{"compound": "pentatitanium trisilicide (Ti5Si3)", "space_group": "No. 193", "system": "vacancy-mediated Na diffusion, substitutional on the Ti site, paired with V_Ti", "method": "r2SCAN", "μ(Na) at the transition state [μ_B]": 0.0, "V_rel (saddle point) [Å3]": 8.8, "d_min(Na-Si) at the TS [Å]": 2.60, "d_min(Na-Ti) at the TS [Å]": 2.71}